Compound  Space group  System  Functional  Mean distance to the nearest neighbour [Å]  Distance between the film's outermost nuclei [Å]  Shortest distance between two atoms [Å]
CoRh$_4$  R$\bar{3}$m  (10$\bar{1}$1) surface plane, 9.2-Å-thick slab  PBEsol  2.531  8.303  2.465